According to PET-MAD-S 1.6+D3(BJ) (machine-learned potential), ScSbSeTe2 [Cm] has a bulk modulus of 37 GPa.
At the PET-OMat-S (machine-learned potential) level, SnZnPSb [Pmm2] shows a bulk modulus of 49 GPa.